Calculated properties

compound & symmetry & system & theory & result \\
\hline
TiNH & F-43m & - & r²SCAN & lattice parameter a 4.656 Å; density ρ 4.138 g/cc; average nearest-neighbour interatomic distance 2.016 Å \\
BeZnGe$_{2}$N$_{4}$ & I-4 & external pressure of 1.5 GPa & r²SCAN & lattice parameter a 4.340 Å; c-axis length 8.629 Å; density ρ 5.633 g/cc; average nearest-neighbour interatomic distance 1.837 Å; minimum first-shell coordination distance d$_{min}$ of Be 1.795 Å; distance from beryllium to the furthest atom in its first coordination sphere 1.795 Å \\